{"compound": "TiCuAgTe3", "space_group": "C2/m, monoclinic", "method": "r²SCAN+rVV10 shifted to the HSE06 gap", "refractive index at 589 nm (along b)": 3.28, "refractive index at 589 nm (at 15° from c)": 3.73, "refractive index at 589 nm (at 19° from a)": 3.95}
{"compound": "SnGe2O6", "space_group": "C2/c, monoclinic", "method": "r²SCAN shifted to the HSE06 gap", "refractive index at 589 nm (nearly perpendicular to the ab plane)": 1.78, "refractive index at 589 nm (along b)": 1.78, "refractive index at 589 nm (at 4° from a)": 1.80}
{"compound": "Li2SrSiS4", "space_group": "I-42m", "method": "r²SCAN shifted to the HSE06 gap", "refractive index at 589 nm (across c)": 2.17, "refractive index at 589 nm (along c)": 2.16}
{"compound": "Y2SbH3", "space_group": "C2/m, monoclinic", "method": "r²SCAN shifted to the HSE06 gap", "refractive index at 589 nm (along b)": 3.13, "refractive index at 589 nm (nearly perpendicular to the bc plane)": 3.74, "refractive index at 589 nm (at 6° from c)": 3.87}
{"compound": "VNiCsBr6", "space_group": "C2, monoclinic", "method": "r²SCAN+U+rVV10 shifted to the HSE06 gap", "refractive index at 589 nm (at 16° from c)": 1.87, "refractive index at 589 nm (at 16° from a)": 1.94, "refractive index at 589 nm (along b)": 1.94}
{"compound": "K4GeBr6", "space_group": "P4/mnc, tetragonal", "method": "r²SCAN+rVV10 shifted to the HSE06 gap", "refractive index at 589 nm (across c)": 1.94, "refractive index at 589 nm (along c)": 1.98}
{"compound": "AsP3", "space_group": "Pm, monoclinic", "method": "r²SCAN+rVV10 shifted to the HSE06 gap", "refractive index at 589 nm (at 11° from c)": 3.28, "refractive index at 589 nm (at 23° from a)": 3.89, "refractive index at 589 nm (along b)": 3.91}
{"compound": "AuFeBr3Cl", "space_group": "P1, triclinic", "method": "r²SCAN+U+rVV10 shifted to the HSE06 gap", "refractive index at 589 nm (at 31° from c)": 2.22, "refractive index at 589 nm (at 30° from b)": 2.47, "refractive index at 589 nm (at 53° from a)": 2.91}
{"compound": "Co2O3", "space_group": "R-3", "method": "r²SCAN+U shifted to the HSE06 gap", "refractive index at 589 nm (across c)": 2.73, "refractive index at 589 nm (along c)": 2.72}
{"compound": "SrRh2Se4O12", "space_group": "P2/m, monoclinic", "method": "r²SCAN shifted to the HSE06 gap", "refractive index at 589 nm (at 43° from c)": 2.07, "refractive index at 589 nm (at 42° from a)": 2.09, "refractive index at 589 nm (along b)": 2.14}
{"compound": "Sc2CoIO8", "space_group": "Cmmm, orthorhombic", "method": "r²SCAN shifted to the HSE06 gap", "refractive index at 589 nm (along a)": 2.28, "refractive index at 589 nm (along b)": 1.93, "refractive index at 589 nm (along c)": 2.13}
{"compound": "ordered Mg0.75Zn0.25Cl2", "space_group": "R-3m, rhombohedral", "method": "r²SCAN+rVV10 shifted to the HSE06 gap", "refractive index at 589 nm (across c)": 1.77, "refractive index at 589 nm (along c)": 1.74}